When an O vacancy with added F near the interface of amorphous HfO2 on amorphous InGaZn4O7 (0.9 Å into the amorphous InGaZn4O7 from interface 2) is calculated with r2SCAN (remark: one site in one model; a nearby site is lower; a lower state of another sort isn't counted; a lower structure may be missing; not checked against measurements), the E_b(F) referenced to F interstitial 6.1 Å inside a-InGaZn4O7, bound > 0, E_F = E_V of a-InGaZn4O7 is 3.18 eV.